Calculated properties

(1 1 2) tetragonal As2IrLaNi surface [P4/nmm, #129] by the study of adsorption in BEEF-vdW (on RPBE's structures) => spread of the adsorption energy of O over BEEF-vdW's ensemble 0.26 eV, spread of the adsorption energy of CO over BEEF-vdW's ensemble 0.14 eV, spread of the adsorption energy of O less that of CO over BEEF-vdW's ensemble 0.36 eV
(0 0 1) monoclinic Au7Pd3 surface [C2/m, #12], slab: large by the study of adsorption in BEEF-vdW (on RPBE's structures) => spread of the adsorption energy of O over BEEF-vdW's ensemble 0.25 eV, spread of the adsorption energy of OOH over BEEF-vdW's ensemble 0.34 eV, spread of the adsorption energy of O less that of OOH over BEEF-vdW's ensemble 0.23 eV
(0 0 1) orthorhombic Ba2HO2Pd surface [Immm, #71] by the study of adsorption in BEEF-vdW (on RPBE's structures) => spread of the adsorption energy of O over BEEF-vdW's ensemble 0.17 eV
Fe2P-type Pt2Ge [P-62m], (11-21) surface by the study of adsorption in BEEF-vdW (on RPBE's structures) => spread of the adsorption energy of O over BEEF-vdW's ensemble 0.22 eV, spread of the adsorption energy of OH over BEEF-vdW's ensemble 0.14 eV, spread of the adsorption energy of O less that of OH over BEEF-vdW's ensemble 0.17 eV